With PBEsol, we obtain for Mg$_{4}$S$_{2}$SeTe (No. 156) a ΔH$_{f}$ of -1.18 eV/atom. Calculations on Cr$_{2}$MoNbN$_{2}$ (No. 99) (under biaxial strain of -1.5% in the (001) plane) with SevenNet-l3i5 (machine-learned potential) yield a total energy per atom referenced to zero strain of 6.173 meV per atom and an average in-plane stress (σ$_{xx}$ + σ$_{yy}$)/2 (tensile > 0) of -5.783 GPa. Calculations on Cr$_{5}$CsSe$_{8}$ (No. 12) with PBEsol yield a magnetic moment of 1.07 μB per atom. Calculations on Bi$_{2}$CuZr$_{6}$ (No. 189) with HSE06 yield a D(E) averaged from about 0.2 eV below to about 0.2 eV above E$_{F}$ of 0.608 states/eV per atom. With PBEsol, we obtain for Be2Zn5S7 (R3m) (+1% biaxial strain in the (0001) plane) an electron effective mass of 0.23 m₀. With PBEsol, we obtain for SnPb$_{7}$S$_{6}$Se$_{2}$ (No. 10) a V/N of 26.1 Å³ per atom. With PET-OMAD-S+D3(BJ) (machine-learned potential), we obtain for In3Al2B3P8 (P222) (+1% biaxial strain in the (010) plane) a V/N of 18.0 Å³ per atom. With PET-OMAD-S (machine-learned potential), we obtain for Ga$_{2}$AgBa (No. 63) a B$_{0}$ of 43 GPa. With LDA, we obtain for C$_{32}$H$_{30}$O$_{8}$S$_{2}$ (No. 2) (P = 2 GPa) (remark: doubtful) a directional harmonic mean hole mass ⟨1/m$_{h}$*⟩⁻¹ of 5.451 m₀. Calculations on SrAsP (No. 33) with r2SCAN yield a directional harmonic mean hole mass ⟨1/m$_{h}$*⟩⁻¹ of 1.443 m₀. Calculations on PtRu$_{2}$W (No. 38) (under biaxial strain of -2% in the (001) plane) with mBEEF yield a D(E) averaged from about 0.2 eV below to about 0.2 eV above E$_{F}$ of 0.623 states/eV per atom, a total energy per atom referenced to zero strain of 20.05 meV per atom and an average in-plane stress (σ$_{xx}$ + σ$_{yy}$)/2 (tensile > 0) of -11.55 GPa. With r²SCAN+rVV10, we obtain for Ge$_{2}$TeSe (No. 123) (-1% [110] uniaxial strain) a lattice constant a of 4.066 Å, a cell length c of 5.782 Å, a mass per unit volume of 6.112 g/cm3, an average nearest-neighbor distance of 2.861 Å, a shortest Te–neighbor distance in the first coordination shell of 2.861 Å and a d$_{max}$ from Te to its first coordination shell of 2.891 Å.